1. interstitial H in amorphous In-Ga-Zn oxide (In:Ga:Zn = 1:2:1), Fermi level at the conduction band minimum, against ½H2: DFT-r2SCAN (remark: a learned potential made the glass; the activation energy is too high, to judge by measurements) standard deviation over samples of the lowest formation energy plus long-range migration barrier, charge +1 0.14 eV